Calculated properties

Crystal, System, Functional, Remark, Mixing energy relative to isostructural GeBiSbTe4 and SnBiSbTe4 sheets [meV per atom]
SnGeBi2Sb2Te8, sheet, SCAN, doubtful: it includes the strain energy of another functional's geometry, 2.435